DFT results

Task: estimate the r²SCAN+rVV10 result for the PbF2(111)–Pd(111) interface (remark: this method failed a lab check: a work of adhesion's change between two substrates).
Answer: work of separation 0.84 J/m^2, metal–substrate work of adhesion W_a (not exceeding 2σ_metal) 0.84 J/m^2 and equilibrium contact angle 124 °

Q: What does r²SCAN with HSE06 band edges give for ScSe on 4H-SiC(0001) (remark: this method failed its lab check)?
A: The Φ_Bn is 1.37 eV and the Φ_Bp is 1.76 eV.

Task: estimate the r²SCAN+rVV10 result for B2 ThTe(100) grown on rhombohedral KNdS2(10-14) (remark: this method failed a lab check: work of separation).
Answer: work of separation 1.15 J/m^2

Task: estimate the r²SCAN+rVV10 with HSE06 band edges result for the cubic Mg3NF3(100)/tetragonal Ba2ZrO4(001) interface.
Answer: valence band offset of Mg3NF3 with respect to Ba2ZrO4 0.04 eV and conduction band offset of Mg3NF3 with respect to Ba2ZrO4 0.92 eV

Task: estimate the HSE06 + SOC result for the Ga0.0625In0.9375P/In0.5625Al0.4375As0.9375P0.0625 interface, (001) orientation, at the in-plane lattice constant of InP.
Answer: conduction band offset of In0.5625Al0.4375As0.9375P0.0625 with respect to Ga0.0625In0.9375P 0.159 eV, valence band offset of Ga0.0625In0.9375P with respect to In0.5625Al0.4375As0.9375P0.0625 -0.182 eV, computed E_g(Ga0.0625In0.9375P) 1.365 eV and computed E_g(In0.5625Al0.4375As0.9375P0.0625) 1.341 eV

Q: What does r2SCAN give for a film of V3Ir on Ge(110)?
A: The areal energy density of the interface is 1.17 J/m^2.

Task: estimate the r²SCAN+rVV10 with HSE06 band edges result for the HfTe2/1L SnSe2 junction (remark: this method failed a lab check: a barrier's change between two contacts, against spectra).
Answer: Φ_Bn 0.212 eV and Φ_Bp 1.223 eV

Q: What does r2SCAN give for crystalline NbZr on an amorphous ZrO2 substrate, with 4.5 interfacial O atoms per nm² (remark: a learned potential made the glass)?
A: The vacuum WF of the gate electrode with the dielectric removed is 3.413 eV and the unrelaxed work of separation is 3.186 J/m^2.

Task: estimate the a dielectric-dependent hybrid + SOC result for the LaGaO3/AgSbO3 interface, (001) orientation, at the in-plane lattice constant of AgSbO3.
Answer: valence band offset of LaGaO3 with respect to AgSbO3 -0.795 eV, computed E_g(LaGaO3) 5.786 eV and computed E_g(AgSbO3) 1.001 eV

Q: What does r²SCAN with HSE06 band edges give for largely disordered RhZr on an amorphous ZrO2 substrate, with 4.5 interfacial O atoms per nm² (remark: a learned potential made the glass; doubtful)?
A: The Φ_Bp is 4.161 eV.

Task: estimate the r²SCAN+rVV10 result for Rh(111) on In2O3(0001) (corundum structure) (remark: this method failed a lab check: a work of adhesion's change between two substrates).
Answer: work of separation 1.45 J/m^2, metal–substrate work of adhesion W_a (not exceeding 2σ_metal) 1.45 J/m^2 and equilibrium contact angle 117 °

Task: estimate the r2SCAN result for a film of La2Sn5 on GaN(10-10).
Answer: areal energy density of the interface 1.06 J/m^2

Q: What does r²SCAN with HSE06 band edges give for a film of Zr5Si3 on Si(110), with interfacial F (remark: this method failed its lab check)?
A: The Φ_Bn is 0.58 eV and the Φ_Bp is 0.54 eV.

Q: What does r2SCAN give for a film of VSb2 on 3C-SiC(001)?
A: The areal energy density of the interface is 1.49 J/m^2.

Task: estimate the r²SCAN+rVV10 result for L12-ordered CuAu3(111) grown on trigonal Hf2N2S(0001) (remark: this method failed a lab check: work of separation).
Answer: work of separation 1.02 J/m^2

Task: estimate the r²SCAN+rVV10 result for R-3m PdCoO2(01-12) on I-42d MgGeP2(101) (remark: this method failed a lab check: work of separation).
Answer: work of separation 1.83 J/m^2